manganese metagermanate in Cmcm / r²SCAN0 (remark: not the ground state) / calculated largest gap near EF 3.955 eV / calculated E_gap (HOMO-LUMO) 3.955 eV / highest spin moment of any atom 4.619 μ_B [lab value: MnGeO3 (orthopyroxene (enstatite type), Pbca): ordered moment = 4.27 μB (for Mn, 4.2 K, first Mn sublattice, neutron diffraction)]